Calculated properties

At the r2SCAN meta-GGA level, a Zn atom (bonded to 4 O; 3.99 Å from the defect) at interstitial H (charge -1; as a hydroxyl; nearest metals Zn at 2.4 Å, Zn at 2.5 Å, Zn at 2.7 Å, Zn at 2.8 Å and In at 2.8 Å) in non-crystalline In-Zn oxide of metal composition In:Zn = 1:5 (remark: not checked against measurements; a learned potential made the glass; it may ionize in a larger cell; metals trap two of the electrons, and in HSE06 such forms are almost never as stable as charge +1; includes a lasting rearrangement of the glass; without the cell's charged background, about 0.2 eV higher per unit of positive charge; with the core hole its sign may differ) shows an initial-state Zn 1s binding-energy shift (relative to its element's mean in the defect-free film) of 0.38 eV and an initial-state Zn 1s binding-energy shift (relative to the same atom without the defect) of 0.29 eV.
According to PBEsol on HSE06 geometries, an Al atom occupying a Hf lattice site complexed with a Ta atom occupying a Hf lattice site (Al_Hf–Ta_Hf) in monoclinic hafnium oxide (charge +1, spin 1/2, about C1 symmetry, nucleus: Al with 6 O at 1.84 to 2.10 Å, part of the defect, 2.08 Å from the atom with the most spin) (remark: a lower, rearranged state exists; the isotropic part lacks core polarization) has an isotropic ²⁷Al hyperfine coupling a of -16.3 MHz and an axial ²⁷Al hyperfine coupling b (A∥ = a + 2b) of 0.48 MHz.
According to PBEsol ΔSCF on r2SCAN geometries, Be on Al's site next to C on N's site in wurtzite AlN (space group P63mc) (charge 0, atom: Al with 3 N at 1.87 to 1.92 Å and 1 C at 1.93 Å, 1.9 Å from the defect) (remark: such values missed their lab check, which had only other elements) has a core-level Al 2p binding-energy shift (relative to the perfect crystal) of -0.50 eV.
According to PBEsol on r2SCAN+rVV10 geometries, a wurtzite-type ZnO(0001) layer contacted on both sides by grounded IrAl(110) electrodes (monodomain ferroelectric 8 cation layers thick, CsCl-type IrAl constrained to its in-plane lattice, abrupt interfaces) (remark: the same calculation in r2SCAN+rVV10 missed its lab check; the electrode is strained by up to 6.5%; an electrode reconstructed; a band edge is near the Fermi level in r2SCAN+rVV10, so carriers may spill into the film; includes any change in the interface's bonding) has a change in the electron barrier on polarization switching (pointing away from the electrode minus toward it) of -0.30 eV.
At the HSE06 on r2SCAN geometries level, an O atom (bonded to 2 In and 1 Ga; to 2 In, 1 Ga and 1 Zn without the defect; 2.58 Å from the defect) at an O vacancy holding one H (charge -1; as H on metal; the missing O was bonded to 1 In, 1 Ga and 1 Zn; nearest metals In at 1.9 Å, Ga at 2.0 Å, Zn at 2.4 Å, In at 2.5 Å and Ga at 3.0 Å) in amorphous In-Ga-Zn oxide (In:Ga:Zn = 3:2:1) (remark: such values missed their lab check; a learned potential made the glass; it may ionize in a larger cell; metals trap two of the electrons, and in HSE06 such forms are almost never as stable as charge +1; includes a lasting rearrangement of the glass) shows a quadrupole coupling C_Q of ¹⁷O of 2.51 MHz.
At the r2SCAN+rVV10//rev-vdW-DF2 level, the reaction Al(CH3)3* → Al(CH3)2* + CH3* on Al-terminated θ-CuAl2(001) precovered with 3.8 (Cp) per nm² (1.83 nm² surface supercell) (remark: the same calculation in rev-vdW-DF2 missed its lab check on clean surfaces' barriers; the surface itself rearranges; an adsorbed state may be short-lived; the barrier may be far too high, as the path may not begin at the reactant's lowest pose; the layer rearranges into a higher form than its reference, and a lower one may exist; the search may have missed a lower arrangement of the layer) shows a reverse activation barrier from the separately adsorbed products of 0.40 eV.
According to HSE06//r2SCAN+rVV10, the removal of one surface atom as MgBr2(g) on initially bare MgO(100), after replacing 5.7 O per nm² by 2 Br each (surface unit cell of 1.41 nm²) (remark: not checked against measurements; a rebuilt layer, which a real surface needn't reach; an upper bound) has a removal energy (at the easiest site found, with any ligands taken from the surface) of 2.07 eV.
At the rev-vdW-DF2//r2SCAN+rVV10 level, the reaction H2(g) + CH3* → H* + CH4(g) (exchange with a surface group; the molecule's H atom bonds to the surface group's C atom, and the rest of the molecule stays on the surface) at a surface Ga atom on otherwise clean A-face GaAs(111) in the 2×2 reconstruction (co-adsorbed H on an adjacent As, slab supercell with 1.66 nm² surface area per side) (remark: not checked against measurements) shows an adsorption energy before reaction (negative if bound) of -0.05 eV, a reaction energy (from the separated reactants to the separated products) of -0.30 eV, a reaction energy (from the separated reactants to the adsorbed products, before desorption) of -0.42 eV and a desorption energy of the gaseous product of 0.12 eV.
According to r2SCAN meta-GGA, B in an interstitial position (Bᵢ) in Ta₄N₅ (space group I4/m) (ground-state configuration, B adjacent to 3 N) has a shortest B-N distance of 1.48 Å and a distance of B from the nearest ideal N site of 1.79 Å.
According to PW6B95-D3(BJ)//ωB97X-D3(BJ), an intermediate of the gas-phase ligand exchange Rh(acac)(cod) + Al(CH3)2Cl → Rh(cod)Cl + Al(acac)(CH3)2 (singlet, with both the old and the new bonds; acac: acetylacetonate, cod: 1,5-cyclooctadiene) (remark: not checked against measurements) has an enthalpy at 298 K relative to the separated reactants of -104.7 kJ/mol.
According to HSE06 on r2SCAN geometries, an O atom (bonded to 1 In and 2 Ga; 2.91 Å from the defect) at an O vacancy (charge 0; the missing O was bonded to 1 In and 3 Ga; nearest metals Ga at 1.6 Å, Ga at 1.7 Å, Ga at 2.3 Å, In at 2.7 Å and Ga at 3.2 Å) in non-crystalline In-Ga oxide of metal composition In:Ga = 1:2 (remark: such values missed their lab check; a learned potential made the glass) has a quadrupole coupling C_Q of ¹⁷O of 5.98 MHz.
According to binary-encounter-Bethe (BEB) theory on G0W0 levels//ωB97X-D3(BJ), gaseous Ta(NH2)4 (name: tetraamidotantalum) (remark: not checked against measurements) has an electron-impact ionization rate coefficient (Maxwellian electrons, kT = 2 eV) of 1.9e-15 m³/s, an electron-impact ionization rate coefficient (Maxwellian electrons, kT = 3 eV) of 8.7e-15 m³/s, an electron-impact ionization rate coefficient (Maxwellian electrons, kT = 5 eV) of 3.8e-14 m³/s and an electron-impact ionization rate coefficient (Maxwellian electrons, kT = 10 eV) of 1.5e-13 m³/s.
At the PBE0-D3(BJ) on r2SCAN+rVV10 geometries level, the reaction Si-C + H2S → Si-SH + H-C of one molecule with one Si-C bond in amorphous Si-O-C network in which 9% of the atoms are C and none are H (model stoichiometry Si₄₂C₁₀O₆₄) (reactive Si–C bond of 1.97 Å, one chosen for a low product, attacked Si bound to 3 O and 1 C, leaving C bound to 4 Si, angles 100°, 110° and 111° to the bond) (remark: barely checked against measurements; the glass is a bond-switching model; probably about 0.2 eV too low, to judge by coupled cluster on molecules; the highest of 2 saddles) shows a transition-state energy (relative to the free gas and the empty glass) of 1.74 eV and an activation barrier (from the molecule's lowest state beside the bond) of 2.22 eV.
According to RPBE//rev-vdW-DF2, atomic Cl adsorbed on Ni/Si-terminated NiSi(111) precovered with 8.6 CO per nm² (1.16 nm² cell) (remark: the same calculation in rev-vdW-DF2 missed its lab check on clean surfaces; the surface itself rearranges; the layer rearranges into a higher form than its reference, and a lower one may exist) has an adsorption energy (negative if bound) of -2.89 eV and a change in adsorption energy from the clean surface (positive if weaker) of 0.56 eV.
According to r2SCAN meta-GGA, MgZnO2 (Pmc21) with Ga on 3.12% of the Zn sites (6.6×10²⁰ cm⁻³) (ordered alloy, periodic array of neutral dopants, at the undoped r2SCAN lattice, no spin-orbit coupling) (remark: not checked against measurements) has a shift of the valence band edge on doping (aligned at the host's cores) of -0.023 eV, a spectral weight kept by the valence band edge of 96 %, a share of the valence band edge on Ga of 0.0 %, a shift of the conduction band edge on doping (aligned at the host's cores) of -0.068 eV, a spectral weight kept by the conduction band edge of 99 % and a share of the conduction band edge on Ga of 2.2 %.
According to DD-r2SCAN, Zn on In's site next to a vacancy of In in bixbyite In2O3 (space group Ia-3) (on the In site with 6 O neighbours at a mean 2.18 Å and the In site with 6 O neighbours at a mean 2.19 Å, net spin 2 μB at charge 0 and 1 μB at charge -1) has a mass-weighted displacement ΔQ between the charge states (0/-1) of 4.49 amu^½ Å and a largest displacement of an atom between the charge states (0/-1) of 0.55 Å.
According to r2SCAN meta-GGA, an O atom (bonded to 2 Ga and 2 Zn; to 1 Ga and 2 Zn without the defect; 2.50 Å from the defect) at an O vacancy (charge 0; the missing O was bonded to 2 Ga and 1 Zn; nearest metals Zn at 1.5 Å, Ga at 1.9 Å, Ga at 2.4 Å, Zn at 3.2 Å and Zn at 3.4 Å) in non-crystalline Ga-Zn oxide of metal composition Ga:Zn = 1:2 (remark: not checked against measurements; a learned potential made the glass; with the core hole its sign may differ) has an initial-state O 1s binding-energy shift (relative to its element's mean in the defect-free film) of 0.32 eV and an initial-state O 1s binding-energy shift (relative to the same atom without the defect) of 0.35 eV.
At the r2SCAN with HSE06 band edges level, a Rh atom occupying an In lattice site (Rh_In) in Al₃InAs₄ (space group P4̄3m) (alloy with an ordered atomic arrangement) shows a zero phonon line (electron capture at charge 0) of 1.11 eV, a relaxation energy (electron capture at charge 0) of 0.22 eV, a mean phonon energy (electron capture at charge 0) of 29 meV, a lower bound on the Huang Rhys factor (electron capture at charge 0) of 7.6, a classical barrier to nonradiative capture (electron capture at charge 0) of 0.91 eV and an emission width at 300 K (electron capture at charge 0) of 0.26 eV.
At the RPBE on r2SCAN geometries level, Mg diffusing by the vacancy mechanism in hafnium diboride (space group P6/mmm) (on the Hf sublattice, in a pair with one Hf vacancy) (remark: not checked against measurements; activation energies built on it missed their lab check) shows a migration barrier (within the (001) plane) of 5.53 eV, a upper bound on the migration barrier (in all three dimensions) of 8.55 eV and a top of the highest hop in which the guest moves (above the lowest guest-vacancy pair) of 2.30 eV.
According to r2SCAN on HSE06 geometries, a Zn atom occupying a Ga lattice site complexed with a Zn atom occupying a Ga lattice site (Zn_Ga–Zn_Ga) in 3C-gallium phosphide (charge -1, spin 1/2, about C2v symmetry, nucleus: P with 2 Ga at 2.32 Å and 2 Zn at 2.39 Å, with the most spin) (remark: probably depends on the cell's size) has a net spin on the atom (in its Voronoi cell) of 0.182 electrons.
According to r2SCAN+rVV10, Ru in an interstitial position (Ruᵢ) in alpha-molybdenum ditelluride has a distance from the Ru atom to its nearest neighbour, Mo (charge +1) of 2.59 Å, a distance from the Ru atom to its nearest neighbour, Mo (charge -1) of 2.41 Å and a distance from the Ru atom to its nearest neighbour, Mo (charge -2) of 2.38 Å.
According to PBE0-D3(BJ) on r2SCAN+rVV10 geometries, the reaction Si-H + H2S → Si-SH + H2 of one molecule with one Si-H bond in hydrogenated amorphous silicon-carbon alloy (a-SiC:H) with 42 at.% H (model composition Si₄₀C₄₄H₆₀) (typical Si–H bond (1.48 Å), Si coordinated by 1 H + 1 C + 2 Si, leaving H bonded to 1 Si) (remark: the same calculation in r2SCAN+rVV10 missed its lab check on reaction energies; the glass is a bond-switching model) has a reaction energy (from the free gas and the empty glass, with the by-product removed to the gas, negative if favourable) of 0.25 eV.
According to rev-vdW-DF2, Ru(CH2CHCH2)2(cod) adsorbed on Ru(0001) precovered with 7.5 NH per nm² (1.59 nm² cell, cod: 1,5-cyclooctadiene) (remark: this method missed its lab check on clean surfaces; the layer has a lower arrangement that the search missed) has an adsorption energy (negative if bound) of -0.81 eV.
According to r2SCAN+rVV10, Be/Zr co-substituted GaN in the layered hexagonal phase, kept flat, with cation-site fractions of 16.7% and 16.7%, respectively (stress-free, Ga₃₂Be₈Zr₈N₄₈ SQS supercell, one configuration) has an effective coordination number of N of 3.3 and a mean bond length of N of 1.915 Å.